Crystal & Space group & Case & Method & Smallest direct quasiparticle gap from G0W0 on top of r2SCAN [eV] & Lowest direct bandgap relative to the fundamental bandgap (one-shot GW from r2SCAN) [eV] \\
\hline
K$_{2}$CaSnTe$_{4}$ & I-42m, No. 121 & start: r²SCAN & G0W0 from r2SCAN & 2.30 & 0.02 \\